Simulation summary

At the LAK level, As1 Ca1 I1 Sr1 (Pmm2) (+1% biaxial (001) strain at constant perpendicular cell length) shows a mh* (harmonic average over directions) of 0.932 m_0.

At the DFT (r2SCAN) level, alpha-PbO2-type SnO2 (Pbcn) (-2.25% uniaxial strain along [100]) shows a static dielectric constant ε0 of 11.5. Experimentally, unstrained SnO2 (P42/mnm) has a static permittivity of 9 (ceramic).